PBE run on ordered Sn0.5Ge0.5C7 (P-4m2) finished: ρ_calc = 4.862 g/cm³, mean NN distance = 1.672 Å, lattice constant a = 5.577 Å, unit cell dimension c = 3.948 Å, mean C-site bond distance (CN = 4) = 1.691 Å
r²SCAN run on Ta2NbVO10 (tantalum niobium vanadium oxide) (Pm), under uniaxial strain of +1% in the [100] direction finished: lattice constant a = 3.961 Å, b-axis length = 3.777 Å, unit cell dimension c = 12.67 Å, ρ_calc = 5.833 g/cm³, mean NN distance = 1.829 Å, smallest first-neighbour distance of vanadium = 1.599 Å
PBE run on Ti3CN2 (P-3m1), +1.5% (0001) biaxial strain finished: lattice constant a = 3.070 Å, unit cell dimension c = 7.342 Å, ρ_calc = 5.089 g/cm³, mean NN distance = 2.141 Å, smallest first-neighbour distance of carbon = 2.147 Å, longest C bond length in the first coordination shell = 2.147 Å
PBE run on Co3PtGeSi3 (R3) finished: lattice constant a = 6.462 Å, unit cell dimension c = 8.094 Å, ρ_calc = 8.998 g/cm³, mean NN distance = 2.382 Å, smallest first-neighbour distance of cobalt = 2.367 Å, longest Co bond length in the first coordination shell = 2.868 Å